According to r2SCAN+rVV10 on rescaled r2SCAN geometries, the carbon interstitial in TiAlN2 (space group I41/amd) (metastable kick-out configuration, C on an N site with that N pushed out, coordinated by 3 Al and 3 Ti, N relaxed off-lattice, 0.04 Å from nearest ideal N site) (remark: not checked against measurements) has an energy relative to r2SCAN's most stable site (C next to 1 N, host N displaced off the lattice sites), without zero-point energy of 0.09 eV.

According to r2SCAN+rVV10 on rescaled r2SCAN geometries, interstitial P in IrSi (space group Pnma) (another low site, P takes a site of Si and pushes that atom out, P next to 6 Ir and 2 Si, host Si displaced off the lattice sites, 0.06 Å from the nearest ideal Si site) (remark: not checked against measurements; the lowest interstitial has a host atom off its site, which may take a high barrier to reach) has a ΔE without ZPE vs. the lowest-energy r2SCAN site (P next to 6 Ir and 2 Si, host Si off-lattice) of 0.13 eV.